First-principles data

When a Zn atom (neighbours O at 1.97, 1.98, 2.01 and 2.02 Å; nearest metal Zn at 2.89 Å; 5.1 Å from the defect) at an O vacancy with one H 2.2 Å away (charge 0; as H on metal; the missing O was bonded to 2 Ga and 1 Zn; the metals nearest to the vacant site are Ga at 1.9 Å, Zn at 2.5 Å, Ga at 2.7 Å, Zn at 3.1 Å and Zn at 3.2 Å) in a-InGaZnO (In:Ga:Zn = 1:1:2) is calculated with LAK on r2SCAN geometries (remark: not checked against measurements; a learned potential made the glass; the isotropic part lacks core polarization; this form is never the stable one in HSE06), the a_iso(⁶⁷Zn) is 18.5 MHz, the ⁶⁷Zn hyperfine principal value (smallest in magnitude) is 17.4 MHz, the intermediate-magnitude principal value of the ⁶⁷Zn hyperfine tensor is 17.7 MHz and the largest-magnitude ⁶⁷Zn A-tensor principal component is 20.5 MHz.